La10Si8O3 in P6/mmm, No. 191 (r2SCAN structure) was studied in LAK + Boltzmann transport with a constant mean free path (remark: the same calculation in r2SCAN missed its lab check), where its ordinary RH at 295 K (H ∥ a, low-field limit, negative if electron-like) equals -1.32 ×10⁻¹⁰ m³/C, its low-field ordinary Hall coefficient RH at 295 K for B ∥ c equals -7.25 ×10⁻¹⁰ m³/C and its low-field ordinary Hall constant at 295 K, averaged over field directions (positive if hole-like) equals -3.29 ×10⁻¹⁰ m³/C.